Compound, Symmetry, Case, Theory, Remark, Result
Nb2TiSi3Ge3, "C2, #5", -, r2SCAN+SOC, -, electronic DOS in a window of about ±0.4 eV centered on the Fermi energy 0.283 states/eV per atom; enthalpy of mixing ΔH_mix from the C222 end members TiNb2Ge6 and TiNb2Si6 23.76 meV/atom
HgSn2MgTe4, "P2/m, #10", "V_Hg^{×}, 32-site supercell", HSE06, -, electronic DOS in a window of about ±0.4 eV centered on the Fermi energy 0.227 states/eV per atom
TaW2Mo2, R-3m, "V substituting for W, 1 in 14", GGA-PBEsol, -, electronic DOS in a window of about ±0.4 eV centered on the Fermi energy 0.467 states/eV per atom
InIr4La2As3, "P-4m2, #115", -, r²SCAN, -, electronic DOS in a window of about ±0.4 eV centered on the Fermi energy 0.462 states/eV per atom
RhIr3, "P63/mmc, #194", -, GGA-PBEsol, -, electronic DOS in a window of about ±0.4 eV centered on the Fermi energy 1.142 states/eV per atom
Cu9Co4Ru, "P-6m2, #187", "Ag_Cu (site 4 of 5), 11.1% Ag substitution", HSE06, -, electronic DOS in a window of about ±0.4 eV centered on the Fermi energy 0.391 states/eV per atom; spin polarization near EF -34.45 %; total magnetization of the cell 9.173 Bohr magnetons; largest on-site spin moment 2.224 Bohr magnetons
Ag2Zn7, P-31m, "neutral H interstitial, 27-atom cell", BEEF-vdW, -, electronic DOS in a window of about ±0.4 eV centered on the Fermi energy 0.280 states/eV per atom
ZrHfN2, "P-6m2, #187", "C_N, 25% C substitution", v2-sregTM, -, electronic DOS in a window of about ±0.4 eV centered on the Fermi energy 0.257 states/eV per atom
Ti3SiN2, "P63/mmc, #194", "V_Ti^{×} (3-fold site), 48-site supercell", HSE06, -, electronic DOS in a window of about ±0.4 eV centered on the Fermi energy 0.285 states/eV per atom
RhSrGe2Si, "I4mm, #107", "Si_Ge^{×}, 25-site supercell", GGA-PBEsol, -, electronic DOS in a window of about ±0.4 eV centered on the Fermi energy 0.373 states/eV per atom
ThPo2Br2, "C2/m, #12", "S_Br, 1 in every 12 substituted", r²SCAN, -, electronic DOS in a window of about ±0.4 eV centered on the Fermi energy 0.185 states/eV per atom
Co3Fe5B8, "Cm, #8", "Cu_Fe (site 2 of 4), 1 in every 10 substituted", r²SCAN, "doubtful: the cells may be in different spin or electronic states, so their differences needn't come from the stated change", electronic DOS in a window of about ±0.4 eV centered on the Fermi energy 0.459 states/eV per atom; spin polarization near EF -25.96 %; total magnetization of the cell 10.85 Bohr magnetons; largest on-site spin moment 2.096 Bohr magnetons